DFT results

[LDA on r²SCAN+rVV10 geometries] freestanding (001)-oriented monoclinic ZrO2 (P21/c) thin film with a thickness of 6 cation layers, 2×1 cell, bare, doped with 1 Y for Zr and 1 interstitial H per 54 Å² cell, dopants in the middle layers (remark: not checked against measurements): Y substitution energy, bixbyite Y2O3 and H2O in, monoclinic ZrO2 out = -0.360 eV per Y, absolute change in vacuum-level offset upon doping = 0.03 eV